DFT results

[r2SCAN+rVV10] 2-atom cobalt nucleus on the clean RuAl(110) surface, lowest-energy isomer identified, without surface reaction (remark: this method missed its lab check; the program warned about an electronic state; the slab's magnetism may be an artefact): −E_form per atom of the adsorbed cluster, relative to isolated adatoms (positive = stable) = -0.03 eV, energy cost of splitting off one atom as an isolated adatom = -0.05 eV, energy released per atom on forming the adsorbed cluster from free gas-phase atoms (positive if exothermic) = 3.98 eV